r2SCAN run on monoclinic Er3NiSi3 in C2/m finished: absorptive part of the interband relative permittivity at 3 eV = 13, absorptive part of the interband relative permittivity at 5 eV = 9.3